Calculated properties

crystal  space group  functional  electron effective mass [m₀]
arsenopyrite-type rhodium diantimonide  -  HSE06+SOC  0.42
trigonal CsNaHfBr6  P-31c, #163  r2SCAN+rVV10  5.50
trigonal (NH4)2CrF6  P-3m1, #164  r2SCAN+U+rVV10  12.00
triclinic YTa3O9  P1, #1  r2SCAN  0.78